First-principles data

Cobalt-site aluminum in Sc2CoGa [No. 123] (1 out of 8) was studied in r²SCAN+rVV10 (remark: doubtful: it includes the strain energy of another functional's geometry), where its ΔE_sub equals -0.23 eV. Within PET-MAD-S 1.6 (machine-learned potential), the (100) surface of Ni2AgSn [Ama2] (8.8 Å film) is found to have a surface energy per unit area of 1.06 J m-2. Within DFT (PBEsol), Y4O [No. 221] is found to have a near-Fermi-level density of states (DOS, window half-width ≈ 0.4 eV) of 1.117 states/eV per atom. Within optPBE-vdW, TaTiNb5V5 [No. 10] is found to have a volume of 16.2 Å³ per atom.